When one adsorbed antimony atom at a step with a triangular microfacet (B type) on the (111) surface of silver is calculated with r2SCAN+rVV10, the d(Ag)_min at the bottom of the step is 2.82 Å, the Bader atomic charge at the step foot is -0.03 e and the absolute value of the Hirshfeld magnetic moment at the step's foot is 0.00 μB.